Simulation summary

Within PBEsol+DMFT, Tl2MnBr6 (Fm-3m, no. 225) is found to have a largest lasting moment of a d shell in the paramagnet of 3.329 μB and a largest instantaneous moment of a d shell of 3.540 μB. A neutral native boron interstitial in Nb2FeB2 (P4/mbm, no. 127) (30 atoms/cell) was studied in PBEsol+DMFT, where its largest lasting moment of a d shell in the paramagnet equals 1.636 μB and its largest instantaneous moment of a d shell equals 2.179 μB. Within PBEsol+DMFT, the (110) face of TiMnRuSn (F-43m, no. 216) (8.7 Å thick layer) is found to have a largest lasting moment of a d shell in the paramagnet of 3.362 μB and a largest instantaneous moment of a d shell of 3.530 μB. Within PBEsol+DMFT, a neutral manganese vacancy (next to 4 Fe and 4 Mn) in Mn2FeAs (F-43m, no. 216) (32 atoms/cell) is found to have a largest lasting moment of a d shell in the paramagnet of 2.729 μB and a largest instantaneous moment of a d shell of 3.045 μB. Within PBEsol+DMFT, a substitutional palladium impurity in bcc iron (doped with 6.25% palladium) is found to have a largest lasting moment of a d shell in the paramagnet of 2.118 μB and a largest instantaneous moment of a d shell of 2.525 μB. Within PBEsol+DMFT, the (11-20) face of LiNbO2 (lithium niobite) (R3m, no. 160) (5.8 Å thick layer) is found to have a largest lasting moment of a d shell in the paramagnet of 0.047 μB and a largest instantaneous moment of a d shell of 1.512 μB. A neutral hafnium vacancy (8-fold site) in Hf3Rh4In (R-3m, no. 166) (32 atoms/cell) was studied in PBEsol+DMFT, where its largest lasting moment of a d shell in the paramagnet equals 0.113 μB and its largest instantaneous moment of a d shell equals 1.233 μB. Cu2Fe3Al3 (Immm, no. 71) was studied in PBEsol+DMFT, where its largest lasting moment of a d shell in the paramagnet equals 0.964 μB, its largest instantaneous moment of a d shell equals 1.896 μB and its mass enhancement of the quasiparticles equals 2.017. Within PBEsol+DMFT, La2Cu2O5 (Pbam, no. 55) is found to have a largest lasting moment of a d shell in the paramagnet of 0.778 μB and a largest instantaneous moment of a d shell of 0.920 μB. Within PBEsol+DMFT, Bi substituting for Te (6-fold site) in BaCaMnTe3 (Cmcm) (1 in 18) (remark: not the ground state) is found to have a largest lasting moment of a d shell in the paramagnet of 4.782 μB and a largest instantaneous moment of a d shell of 4.806 μB. Zirconium at the tantalum position in ScTaFe4 (F-43m, no. 216) (substituted fraction x = 1/4) was studied in PBEsol+DMFT, where its largest lasting moment of a d shell in the paramagnet equals 0.939 μB and its largest instantaneous moment of a d shell equals 2.029 μB. Zinc at the tin position in Fe3Sn (P6_3/mmc, no. 194) (substituted fraction x = 1/6) was studied in PBEsol+DMFT, where its largest lasting moment of a d shell in the paramagnet equals 1.673 μB and its largest instantaneous moment of a d shell equals 2.267 μB. Within PBEsol+DMFT, a neutral manganese vacancy in MoMnCo2 (P4/mmm, no. 123) (32 atoms/cell) is found to have a largest lasting moment of a d shell in the paramagnet of 1.351 μB and a largest instantaneous moment of a d shell of 2.416 μB. Bromine at the tellurium position (site 6 of 7) in Mo3VSeTe7 (P3m1, no. 156) (substituted fraction x = 1/21) was studied in PBEsol+DMFT, where its largest lasting moment of a d shell in the paramagnet equals 0.870 μB and its largest instantaneous moment of a d shell equals 2.079 μB. Within PBEsol+DMFT, a neutral cobalt vacancy in CoPt2Al (P4/mmm, no. 123) (32 atoms/cell) is found to have a largest lasting moment of a d shell in the paramagnet of 1.698 μB and a largest instantaneous moment of a d shell of 1.909 μB. A neutral nickel vacancy in Sr2FeNiO6 (Fm-3m, no. 225) (40 atoms/cell) was studied in PBEsol+DMFT, where its largest lasting moment of a d shell in the paramagnet equals 3.073 μB and its largest instantaneous moment of a d shell equals 3.311 μB. Within PBEsol+DMFT, Ti3WFe2 (P4/mmm) is found to have a largest lasting moment of a d shell in the paramagnet of 0.123 μB, a largest instantaneous moment of a d shell of 1.687 μB and a mass enhancement of the quasiparticles of 1.159. Within PBEsol+DMFT, Cs3NaLa2Ru2O12 (P-4m2, no. 115) is found to have a largest lasting moment of a d shell in the paramagnet of 0.525 μB, a largest instantaneous moment of a d shell of 1.764 μB and a mass enhancement of the quasiparticles of 1.276. Within PBEsol+DMFT, V2Ni8AlGa (P-1, no. 2) is found to have a largest lasting moment of a d shell in the paramagnet of 0.312 μB, a largest instantaneous moment of a d shell of 1.913 μB and a mass enhancement of the quasiparticles of 1.427. Tungsten at the titanium position in L21 TiCo2Al (doped with 25% tungsten) was studied in PBEsol+DMFT, where its largest lasting moment of a d shell in the paramagnet equals 0.456 μB and its largest instantaneous moment of a d shell equals 1.585 μB. The (100) surface of LaCoSb2 (P4/nmm) (6.5 Å film) was studied in PBEsol+DMFT, where its largest lasting moment of a d shell in the paramagnet equals 0.835 μB, its largest instantaneous moment of a d shell equals 1.617 μB and its mass enhancement of the quasiparticles equals 1.869. BaNbP2O8 (P-3m1) was studied in PBEsol+DMFT, where its largest lasting moment of a d shell in the paramagnet equals 0.877 μB and its largest instantaneous moment of a d shell equals 1.486 μB. Within PBEsol+DMFT, Mn4VFeAl2 (P4/mmm, no. 123) is found to have a largest lasting moment of a d shell in the paramagnet of 1.939 μB and a largest instantaneous moment of a d shell of 2.362 μB. Within PBEsol+DMFT, ruthenium at the cobalt position (4-fold site) in YCo2P2 (P4/nmm, no. 129) (substituted fraction x = 1/16) is found to have a largest lasting moment of a d shell in the paramagnet of 0.312 μB and a largest instantaneous moment of a d shell of 1.454 μB.